Computed values

Compound	Space group	System	Method	HSE06 Boltzmann-transport mean phonon thermal conductivity at 300 K with mass substitution on one element [W m-1 K-1]	Phonon thermal conductivity κph in the best heat-conducting direction at 300 K from HSE06 Boltzmann transport, with the mass of one atomic species altered [W m-1 K-1]	Smallest principal value of the HSE06 BTE lattice thermal conductivity tensor at 300 K with the mass of one element artificially altered [W m-1 K-1]	Lattice thermal conductivity anisotropy ratio κ_max/κ_min at 300 K (BTE, HSE06, one element's mass changed)	Average κL without isotope scattering at 300 K (HSE06 BTE, one element's mass modified) [W m-1 K-1]	Phonon ⟨Γ/ω⟩ at 300 K (HSE06, BTE, modified mass for one element) [%]
CaAl4O7	C2/c	temperature: 300, mass of: Ca, mass: 160.0	Boltzmann equation in the hybrid HSE06, with Ca's mass set to 160	6.91	9.02	5.83	1.55	6.98	1.21